| crystal | space group | theory | result |
|---|---|---|---|
| cubic ordered Mg0.25Cd0.75Te | P-43m, cubic | HSEsol | average volume per atom 33.8 Å3/atom |
| hexagonal MgNSc2 | P63/mmc, hexagonal | r²SCAN | theoretical Eg 0.00 eV |